DFT results

Compound, Symmetry, Theory, Remark, Result
PrFe2GaSn, I4mm, LDA, 4f moments left out, density of states within about 0.2 eV of the Fermi level 1.075 states/eV per atom; spin polarisation near the Fermi level -52.62 %; largest spin moment on one atom 1.521 μB
InNiF5, Cmcm, PBE+U, -, energy of formation -2.49 eV/atom